With DFT (PBEsol), we obtain for tetragonal BaCaSb(101) [P4/nmm] (12.9 Å thick film) a density of electronic states g(E) within roughly 0.2 eV on either side of the Fermi level of 1.052 states/eV per atom.
With r2SCAN meta-GGA, we obtain for the (100) surface of Mn4GaAl5 [C2/m] (11.8 Å film) an E_surf of 1.71 J/m².
With DFT (PBEsol), we obtain for a neutral Li-site vacancy (V_Li) in tetragonal FrLiWO₄ [I-4] (supercell size: 28 atoms) a total magnetic moment per cell of 1 Bohr magnetons and a largest local spin magnetic moment μ_spin of 0.071 Bohr magnetons.
With PET-OMAD-S (machine-learned potential), we obtain for rhombohedral Sc₄HfAl₂(10-11) [R-3m] (4.1 Å thick film) an E_surf of 1.45 J/m².
Calculations on the (0001) surface of ScTi3In3 [P63/m] (11.7 Å film) with MS0 yield a density of electronic states g(E) within roughly 0.2 eV on either side of the Fermi level of 0.956 states/eV per atom.
With r2SCAN meta-GGA, we obtain for the (110) surface of HgZn2S3 [P21] (11.4 Å film) a CBM depth below vacuum of 4.21 eV.
Calculations on a neutral In-site vacancy (V_In) (site 1 of 3) in monoclinic In₃Al₂N₃As₂ [Cm] (supercell size: 30 atoms) with HSE06 hybrid DFT (remark: doubtful: a missing or small moment may come from starting with too little spin, or none) yield a density of electronic states g(E) within roughly 0.4 eV on either side of the Fermi level of 0.191 states/eV per atom.
With HSE06 hybrid DFT, we obtain for orthorhombic Ta₃NbP₄(100) [Imm2] (8.2 Å thick film) (remark: doubtful: it includes the strain energy of another functional's geometry) an E_surf of 2.79 J/m².